Simulation summary

ordered Mg0.875Zn0.125 [#139] | r2SCAN meta-GGA | 450 nm reflectance 91 % | 550 nm reflectance 91 % | 633 nm reflectance 91 % | 650 nm reflectance 91 %
barium aluminum germanide Ba2Al7Ge [#115] | r2SCAN meta-GGA | 450 nm reflectance 63 % | 550 nm reflectance 60 % | 633 nm reflectance 59 % | 650 nm reflectance 59 %
palladium copper arsenide Pd6Cu5As [#71] | r2SCAN meta-GGA | 450 nm reflectance 53 % | 550 nm reflectance 59 % | 633 nm reflectance 62 % | 650 nm reflectance 63 %
Mg-Pd-Al compound MgPd3Al9 [#12] | r2SCAN meta-GGA | 450 nm reflectance 69 % | 550 nm reflectance 67 % | 633 nm reflectance 67 % | 650 nm reflectance 67 %
Rh-Au-Zn compound Rh2AuZn8 [#12] | r2SCAN meta-GGA | 450 nm reflectance 50 % | 550 nm reflectance 56 % | 633 nm reflectance 60 % | 650 nm reflectance 60 %
cobalt gold telluride CoAuTe2 [#166] | r2SCAN meta-GGA | 450 nm reflectance 38 % | 550 nm reflectance 41 % | 633 nm reflectance 43 % | 650 nm reflectance 43 %
AuAlTe [C2/m] | r2SCAN+rVV10 | 450 nm reflectance 42 % | 550 nm reflectance 42 % | 633 nm reflectance 44 % | 650 nm reflectance 44 %
Dy-Rh-Sn compound DyRhSn [#189] | r2SCAN meta-GGA | 450 nm reflectance 48 % | 550 nm reflectance 48 % | 633 nm reflectance 46 % | 650 nm reflectance 45 %
Ca-Mg-Pd compound CaMg8Pd4 [#139] | r2SCAN meta-GGA | 450 nm reflectance 63 % | 550 nm reflectance 75 % | 633 nm reflectance 77 % | 650 nm reflectance 77 %
La-Cu-Au compound La4Cu2Au5 [#10] | r2SCAN meta-GGA | 450 nm reflectance 40 % | 550 nm reflectance 51 % | 633 nm reflectance 59 % | 650 nm reflectance 61 %
strontium tin silicide SrSnSi [#12] | r2SCAN meta-GGA | 450 nm reflectance 48 % | 550 nm reflectance 47 % | 633 nm reflectance 44 % | 650 nm reflectance 44 %
La2TiPd3Ge4 [P-4m2] | r2SCAN meta-GGA | 450 nm reflectance 47 % | 550 nm reflectance 51 % | 633 nm reflectance 53 % | 650 nm reflectance 54 %
La-Pd-Zn-Al compound La2Pd3ZnAl4 [#115] | r2SCAN meta-GGA | 450 nm reflectance 52 % | 550 nm reflectance 57 % | 633 nm reflectance 61 % | 650 nm reflectance 63 %
Sc4IrZn2Al [R-3m] | r2SCAN meta-GGA | 450 nm reflectance 44 % | 550 nm reflectance 52 % | 633 nm reflectance 54 % | 650 nm reflectance 54 %
La-Ga-Al compound La3Ga3Al8 [#71] | r2SCAN meta-GGA | 450 nm reflectance 64 % | 550 nm reflectance 63 % | 633 nm reflectance 64 % | 650 nm reflectance 64 %
calcium rhodium arsenide Ca2Rh3As2 [#12] | r2SCAN meta-GGA | 450 nm reflectance 46 % | 550 nm reflectance 45 % | 633 nm reflectance 48 % | 650 nm reflectance 49 %
Mg5Zn2Ga5 [C2/m] | r2SCAN meta-GGA | 450 nm reflectance 78 % | 550 nm reflectance 78 % | 633 nm reflectance 74 % | 650 nm reflectance 74 %
Y-Mg-Ag compound Y4Mg5Ag [#12] | r2SCAN meta-GGA | 450 nm reflectance 53 % | 550 nm reflectance 53 % | 633 nm reflectance 56 % | 650 nm reflectance 57 %
nickel cobalt sulfide NiCoS4 [#10] | r2SCAN+rVV10 | 450 nm reflectance 50 % | 550 nm reflectance 53 % | 633 nm reflectance 52 % | 650 nm reflectance 52 %
Nb-Mo-Mn compound NbMoMn4 [#216] | r2SCAN meta-GGA | 450 nm reflectance 56 % | 550 nm reflectance 57 % | 633 nm reflectance 58 % | 650 nm reflectance 59 %
calcium nickel aluminum phosphide Ca2Ni3AlP4 [#115] | r2SCAN meta-GGA | 450 nm reflectance 41 % | 550 nm reflectance 36 % | 633 nm reflectance 36 % | 650 nm reflectance 36 %
In-Al compound In6Al7 [#166] | r2SCAN meta-GGA | 450 nm reflectance 93 % | 550 nm reflectance 94 % | 633 nm reflectance 93 % | 650 nm reflectance 93 %
SrPd2AsP [#107] | r2SCAN meta-GGA | 450 nm reflectance 46 % | 550 nm reflectance 47 % | 633 nm reflectance 48 % | 650 nm reflectance 46 %
calcium iridium zinc silicide CaIr2ZnSi [#129] | r2SCAN meta-GGA | 450 nm reflectance 50 % | 550 nm reflectance 58 % | 633 nm reflectance 57 % | 650 nm reflectance 57 %